Simulation summary

Task: estimate the r2SCAN result for CdMgSSe (R3m, no. 160) (under biaxial strain of +1.5% in the (0001) plane).
Answer: volume 26.2 A^3/atom

Task: estimate the PET-MAD-S 1.6 (machine-learned potential) result for K4Pb2BiSb3 (Cm, no. 8).
Answer: volume 43.2 A^3/atom

Task: estimate the r2SCAN result for GaIn3N3As (P3m1, no. 156).
Answer: volume 17.1 A^3/atom

Task: estimate the r2SCAN result for Ti4NbMo3C4 (R3m, no. 160).
Answer: volume 12.9 A^3/atom

Task: estimate the r2SCAN-L result for Ba2PtO4 (Pbam, no. 55).
Answer: volume 16.3 A^3/atom

Q: What does LDA give for BaTaO3 (Pm-3m, no. 221)?
A: The volume is 13.2 A^3/atom.

Q: What does r2SCAN+D3(BJ) give for CBiO3 (R-3m)?
A: The volume is 13.5 A^3/atom.

Task: estimate the HSE06 result for MgMnC2O6 (R-3, no. 148) (under biaxial strain of -1% in the (10-10) plane).
Answer: volume 9.7 A^3/atom